Calculated properties

bare non-crystalline InGaZnO4, surface Zn atom (bonded to 3 O, and to O of the adsorbate; 1.7 Å below the adsorbate-free surface's top heavy atom) beside intact adsorbed HCOOH, adsorbed at a surface density of 0.86 × 10¹⁴ per cm²
functional: PBEsol ΔSCF on r2SCAN+rVV10 geometries
remark: its lab check passed, but had no case like this; one small patch, and a learned potential made the glass; at best metastable, as a reacted form is lower
zinc 2p3/2 core-electron binding energy shift (ΔCEBE) from the same level in the substrate: 0.47 eV